Formula & Space group & Case & Method & Remark & Result \\
\hline
anatase TiO2 & I41/amd & Co on Ti's site, net spin 3 μB at charge 0 and 4 μB at charge -1, in a metastable form at charge 0 & HISS & the same atoms are lower as another defect; the host itself traps this carrier about as well; this method missed its lab check & (0/−) level relative to the valence band maximum 1.00 eV; (0/−) level's depth below the conduction band minimum 3.47 eV \\
initially uncovered monoclinic-phase WO$_{3}$ (001) facet following adsorption of 5.5 HBr per square nanometre & - & removal of one surface atom as H2O(g), 1.08 nm² slab cell & RPBE//r2SCAN+rVV10 & not checked against measurements; an upper bound & energy cost of removal at the easiest site found, with any ligands abstracted from the surface 0.68 eV \\
cleavage of the Ge–O bond by H$_{3}$PO$_{4}$ in water for the Ge(OH)$_{3}$-OSiH$_{3}$ cluster model of oxidized SiGe & - & no further explicit solvent waters, etchant at 1 M, associative pathway & ωB97M-V/SMD//B3LYP-D4 & this method missed its lab check & contribution of the gas-phase electronic energy to Δ‡G at T = 25 °C -87.9 kJ/mol; implicit solvation term in ΔG‡ (25 °C) 73.9 kJ/mol; vibrational zero-point term in the activation Gibbs energy at T = 25 °C 0.8 kJ/mol; thermal enthalpy contribution to ΔG‡ at 25 °C -3.3 kJ/mol; −TΔ‡S (25 °C) 60.6 kJ/mol \\
InAs(110) clean surface & - & reaction H2O → OH* + H* (dissociative adsorption), in-plane supercell area 1.57 nm² & r2SCAN+rVV10 & - & zero-point energy correction to the activation energy from the adsorbed state -0.18 eV; ZPE contribution to the saddle-point energy relative to the separated reactants -0.09 eV; ZPE(adsorbed state before reaction) − ZPE(separated reactants) 0.09 eV; ΔE$_{ZPE}$ of the product state, referenced to the separated reactants -0.04 eV \\
amorphous indium-zinc oxide (5:1 In:Zn) & - & O atom (bonded to 3 In and 1 Zn; 3.81 Å from the defect) at an O vacancy holding two H (charge +2; as one H on metal and a hydroxyl; the missing O was bonded to 2 In and 1 Zn; nearest metals Zn at 1.8 Å, In at 2.2 Å, In at 2.5 Å, In at 3.4 Å and In at 3.4 Å) & r2SCAN & not checked against measurements; a learned potential made the glass; without the cell's charged background, about 0.2 eV higher per unit of positive charge; with the core hole its sign may differ & O 1s XPS binding energy shift (initial-state approximation) referenced to the mean of all O sites in the defect-free film 0.08 eV; initial-state O 1s core-level binding energy shift relative to the same atom in the defect-free structure 0.24 eV \\
ferroelectric orthorhombic HfO$_{2}$ & - & pair made of Ti at the Hf position and F at the O position, charge +2, spin 1/2, on the O site with 3 Hf at a mean 2.10 Å, about C1 symmetry, nucleus: O with 3 Hf at 2.05 to 2.17 Å, 2.78 Å from the atom with the most spin & PBEsol on HSE06 geometries & the electron may be partly the host's own & ¹⁷O A$_{iso}$ -3.29 MHz; anisotropic part b of the ¹⁷O hyperfine interaction (A∥ = a$_{iso}$ + 2b) -7.27 MHz; ¹⁷O C$_{Q}$ 0.82 MHz; atomic spin population (Voronoi partitioning) 0.045 electrons \\
the reaction SiH3CH3* → SiH2CH3* + H* on Si-terminated Mo3Si(110) precovered with 17.7 F per nm² & - & 1.35 nm² cell & optB88-vdW//rev-vdW-DF2 & the same calculation in rev-vdW-DF2 missed its lab check on clean surfaces' barriers; the surface itself rearranges; the layer rearranges into a higher form than its reference, and a lower one may exist; an adsorbed state may be short-lived & activation energy of the reverse reaction from the separately adsorbed products 1.18 eV \\
H$_{2}$O$_{2}$* dissociating to OOH* + H* on Ir(111) at 2.5 Me-amd/nm² & - & 1.61 nm² cell, Me-amd: N,N'-dimethylacetamidinate & harmonic transition-state theory on RPBE//rev-vdW-DF2 & an adsorbed state may be short-lived & log10 k$_{b}$ (s⁻¹ per site, unit coverages) at 300 °C 9.4 \\
HfO2/SiO2 on Si(001) & - & mean line of the regular Hf atoms inside the amorphous HfO2 in a stack & PBEsol ΔSCF on HSE06 geometries & one small model of the interface & difference of the Hf 4f binding energy from that of gaseous HfF4 (the solid's counted from the valence band maximum of Si, and the gas's from the vacuum level) -7.92 eV \\
am-In$_{2}$O$_{3}$ & - & O atom (bonded to 4 In; 3.81 Å from the defect) at an O vacancy holding one H (charge +1; as H on metal; the missing O was bonded to 4 In; nearest metals In at 2.2 Å, In at 2.3 Å, In at 2.3 Å, In at 2.6 Å and In at 3.9 Å) & HSE06 on r2SCAN geometries & such values missed their lab check; a learned potential made the glass; the sign means little, as η is near 1 & ¹⁷O quadrupole coupling C_Q (eQV_zz/h) 2.91 MHz \\
H-decorated O vacancy near the interface of amorphous La$_{2}$O$_{3}$ on amorphous SiO$_{2}$ & - & in the amorphous La$_{2}$O$_{3}$, 1.8 Å away from interface 1 & HSE06 & one site in one model & total spin moment in charge state +1 0.00 Bohr magnetons; d(H–La), shortest bond of the H atom, q = +1 2.461 Å; IAO-based partial atomic charge on H at total charge +1 -0.34 e \\
adsorbate-free Pt(111) & - & surface Pt atom (bonded to 9 Pt, and to O of the adsorbate; 0.1 Å above the adsorbate-free surface's top heavy atom; one of 3 alike) beside reacted N2O (split into N2 (on Pt) and O (on Pt)), surface concentration Γ = 0.94 nm⁻² & r2SCAN on r2SCAN+rVV10 geometries & other products may be lower & ground-state partial charge on Pt from Bader analysis 0.19 e; final-state Bader charge of Pt, including the core-hole charge 0.20 e \\